As5 Ga2 In3 (Cm, no. 8), (100) plane strained biaxially by -3%, remaining dimensions unchanged by DFT-LDA -> strain energy 23.35 meV/atom, mean in-plane stress σ∥ (positive = tensile) -5.220 GPa